First-principles data

| Formula | Space group | Theory | Lowest optical vibration at Γ [cm⁻¹] | Highest vibration at Γ, with the longitudinal shift [cm⁻¹] |
|---|---|---|---|---|
| orthorhombic SrLiSb | No. 62 | r²SCAN+rVV10 | 64 | 350 |